PBEsol predicts that CrNi2 (P63/mmc) has a density of 8.839 g/cm³, a mean nearest-neighbour (NN) spacing of 2.445 Å, a cell parameter a of 2.468 Å, a c-axis length of 12.06 Å and a mean bond length between the Ni site and its 12 nearest neighbours of 2.471 Å.
r²SCAN predicts that TiZrGe (P4/nmm) has a density of 6.464 g/cm³, a mean nearest-neighbour (NN) spacing of 2.741 Å, a cell parameter a of 3.828 Å, a c-axis length of 7.422 Å and a shortest Ti nearest-neighbor distance of 2.707 Å.
r²SCAN predicts that Ge4Sn (C2/m) has a density of 5.407 g/cm³, a mean nearest-neighbour (NN) spacing of 2.490 Å, a cell parameter a of 21.51 Å, a length of lattice vector b of 4.138 Å, a c-axis length of 5.869 Å and a conventional-cell β of 105.7 °.
r²SCAN gives Nb4Co (Fmmm) a density of 8.715 g/cm³, a mean nearest-neighbour (NN) spacing of 2.626 Å, a cell parameter a of 3.447 Å, a length of lattice vector b of 4.344 Å, a c-axis length of 21.91 Å and a mean bond length between the Co site and its 12 nearest neighbours of 2.718 Å.